| Compound | Symmetry | System | Method | Remark | Result |
|---|---|---|---|---|---|
| InSn | P-6m2, hexagonal | - | PBEsol+SOC | - | mean density of states in a window of roughly ±0.2 eV centred on EF 0.522 states/eV per atom; average electron speed at the Fermi level 11.99 10⁵ m/s |
| Ta3PtN | Pmmm, orthorhombic | - | MS-PBEl | doubtful: it includes the strain energy of another functional's geometry | ΔHf -0.6 eV/atom |
| PbSb2O6-type CaSb2O6 | P-31m | -1.5% biaxial strain in the (0001) plane | PBEsol | without LO-TO splitting | ω_max(Γ) 649 1/cm |
| CsPb2F5 | I4/mmm, tetragonal | - | r2SCAN | - | average volume per atom 19 A^3/atom |
| BiSO | I4/mmm | - | SG4 | - | average volume per atom 18 A^3/atom |
| Ca6InGaO2 | Fm-3m, cubic | - | PBEsol | - | mean density of states in a window of roughly ±0.2 eV centred on EF 0.736 states/eV per atom |
| K2AgCuTe2 | P-6m2, hexagonal | - | r2SCAN | without LO-TO splitting | ω_max(Γ) 170 1/cm |
| Sr2HfO4 | Pbam, orthorhombic | - | r²SCAN+rVV10 | - | computed smallest valence-to-conduction band gap at the same k-point 3.901 eV |
| Na2AgCl3 | Immm, orthorhombic | (001) plane strained biaxially by +2%, remaining dimensions unchanged | r2SCAN | - | lowest q = 0 optical phonon frequency ν_opt (minus sign if imaginary) 56.64 1/cm |
| LaS2 | C2/m | on the lattice of LaSe2 | HSE06 | - | computed band-gap energy 2.9 eV |
| Ba2Ag6SnPb | Amm2, orthorhombic | - | SevenNet-0 (machine-learned potential) | doubtful: the cell and its end members may not have kept one structure | mixing energy relative to BaAg3Sn and BaAg3Pb in the I4mm structure -5.781 meV/atom |
| Sr2PtAu3 | R-3m | - | MACE-MPA-0 (machine-learned potential) | - | average volume per atom 22 A^3/atom |